According to rev-vdW-DF2, NH2 adsorbed on Mo(110) precovered with 1.7 C6H6 per nm² (1.75 nm² cell) has a d<sub>min</sub>(N–Mo), adsorbate N to surface Mo of 2.18 Å and a N–H bond length in the adsorbate of 1.02 Å.